{"compound": "amorphous In-Ga-Zn oxide (In:Ga:Zn = 2:2:1)", "system": "28 Ga atoms, defect-free, quenched sample 4", "method": "LAK on r²SCAN geometries", "remark": "such values missed their lab check; a learned potential made the glass", "overall mean magnitude of the ⁷¹Ga NMR quadrupolar coupling C_Q [MHz]": 16.4, "average absolute nuclear quadrupole coupling constant (C_Q) of ⁷¹Ga for the 21 sites with 4-fold oxygen coordination [MHz]": 17.0, "average absolute nuclear quadrupole coupling constant (C_Q) of ⁷¹Ga for the 7 sites with 5-fold oxygen coordination [MHz]": 14.9}
{"compound": "the gas-phase dissociative electron attachment e⁻ + PdBr → Pd⁻ + Br", "method": "CCSD(T)//ωB97X-D3(BJ)", "remark": "not checked against measurements; includes a large, rough spin-orbit shift", "thermochemical threshold Eth(0 K) [eV]": 1.87}
{"compound": "reaction TiH3Cl(g) → TiH3(g) + Cl(g)", "method": "B2GP-PLYP-D3(BJ)//ωB97X-D3(BJ)", "remark": "not checked against measurements", "BDE at 0 K [eV]": 4.49}
{"compound": "amorphous HfO2 with 6.7 OH/nm²", "system": "H2O adsorbed on a full inhibitor layer of methanesulfonic acid (bound by MeSO3H + OH* → CH3SO3* + H2O; 4.2 per nm²), cell footprint 1.19 nm², gas pressure set to 10 Pa", "method": "transition-state theory on r²SCAN+rVV10", "remark": "this method missed its lab check on layers' densities and losses; one patch of a glass that a learned potential made", "lg θeq for molecular adsorption at 250 °C, with no reactions considered": -3.1}
{"compound": "Ta(NMe2)5 adsorbed on α-cristobalite SiO2(101) with 4.9 single silanols per nm²", "system": "coverage 0.61 per nm², reacted: TaC10H31N5 (with H from the surface, on O)", "method": "ωB97M-V//r²SCAN+rVV10", "remark": "the same calculation in r2SCAN+rVV10 missed its lab check; other products may be lower", "E_ads for reactive adsorption from the gas phase (negative if exothermic) [eV]": -2.08}
{"compound": "CuAu-I Ga0.5Al0.5As", "system": "Zr_Al defect, ordered phase of the alloy", "method": "r2SCAN meta-GGA", "unpaired electron number in the q = +1 state": 0.0, "unpaired electron number in the q = 0 state": 1, "local magnetic moment on the Zr atom in charge state 0, within its PAW sphere [μB]": 0.52}
{"compound": "CH3N adsorbed on the Al-terminated Al3Ta(110) surface", "method": "RPBE//rev-vdW-DF2", "remark": "the same calculation in rev-vdW-DF2 missed its lab check", "formation energy w.r.t. CH4(g) + NH3(g) + H2(g) [eV]": 0.79}
{"compound": "amorphous InGaZnO4", "system": "In atom (neighbours O at 2.05, 2.09, 2.13, 2.13 and 2.22 Å; nearest metal Zn at 2.95 Å; 2.86 Å from the defect) at interstitial H (charge 0; as H on metal; nearest metals Zn at 1.7 Å, In at 1.9 Å, Ga at 2.8 Å, Zn at 2.8 Å and In at 2.9 Å)", "method": "r2SCAN meta-GGA", "remark": "a learned potential made the glass; the structure isn't a minimum in HSE06; this form is never the stable one in HSE06", "s-projected atomic spin population (PAW sphere) [electrons]": -0.001, "p contribution to the atom's net spin in its projector augmented-wave (PAW) sphere [electrons]": -0.001, "l = 2 spin population in the atom's PAW augmentation sphere [electrons]": 0.000}